Simulation summary

TiN(001)/amorphous HfO₂/TiN(001) with an excess of 5.2 O atoms nm⁻², Hf atom (bonded to 6 O at 2.03 to 2.38 Å and 1 Cl at 2.64 Å; bonded to the added Cl; 3.5 Å into the amorphous HfO2 from the electrode's outer plane) at interstitial Cl (2.3 Å into the amorphous HfO2 from the electrode's outer plane) in a stack | r2SCAN ΔSCF (remark: atoms' shifts narrowly missed their lab check; one small model of the interface; the stack has a lower, rebuilt form; includes a wider rearrangement of the stack; the oxide's binding energies are probably too high) | shift in Hf 4f core-electron binding energy (CEBE) on going from HfF₄ gas (vacuum-level zero) to the solid (Fermi-level zero) -8.54 eV